crystal; case; theory; remark; mean static electronic polarisability [Å3]
gaseous BCl2(OH); name: dichloro(hydroxy)borane; ωB97M-V without VV10//ωB97X-D3(BJ); not checked against measurements; 6.91
gaseous AlMe(NMe2)2; name: bis(dimethylamido)(methyl)aluminium; ωB97M-V without VV10//ωB97X-D3(BJ); not checked against measurements; 16.1
gaseous CoMe(CO)3; name: tricarbonyl(methyl)cobalt; ωB97M-V without VV10//ωB97X-D3(BJ); "not checked against measurements; a ground state's spin is unsure"; 13.3
gaseous InHCl2; name: dichlorohydridoindium; ωB97M-V without VV10//ωB97X-D3(BJ); not checked against measurements; 9.48
gaseous BEt2; name: diethylboron; ωB97M-V without VV10//ωB97X-D3(BJ); not checked against measurements; 10.9
gaseous SnCl2(py); name: dichloro(pyridine)tin; ωB97M-V without VV10//ωB97X-D3(BJ); not checked against measurements; 20.3
gaseous Ga(PH3); name: (phosphine)gallium; ωB97M-V without VV10//ωB97X-D3(BJ); not checked against measurements; 14.0
gaseous GeH3(NH2); name: aminogermane; ωB97M-V without VV10//ωB97X-D3(BJ); not checked against measurements; 6.35
gaseous Nb(NH2)3; name: triamidoniobium; ωB97M-V without VV10//ωB97X-D3(BJ); not checked against measurements; 12.0
gaseous Zr(NH2)(NMe2); name: amido(dimethylamido)zirconium; ωB97M-V without VV10//ωB97X-D3(BJ); "not checked against measurements; a ground state's spin is unsure; spin-contaminated"; 19.7
gaseous GeMeCl2; name: dichloro(methyl)germanium; ωB97M-V without VV10//ωB97X-D3(BJ); not checked against measurements; 11.1
gaseous SiH2(tBu); name: (tert-butyl)dihydridosilicon; ωB97M-V without VV10//ωB97X-D3(BJ); not checked against measurements; 12.5
gaseous AlMe(NHMe); name: methyl(methylamido)aluminium; ωB97M-V without VV10//ωB97X-D3(BJ); not checked against measurements; 11.3
gaseous Ru(CO)3(py); name: tricarbonyl(pyridine)ruthenium; ωB97M-V without VV10//ωB97X-D3(BJ); not checked against measurements; 22.9
gaseous ReS2; name: rhenium disulfide; ωB97M-V without VV10//ωB97X-D3(BJ); not checked against measurements; 13.2
gaseous SbFBr; name: bromofluoroantimony; ωB97M-V without VV10//ωB97X-D3(BJ); not checked against measurements; 9.32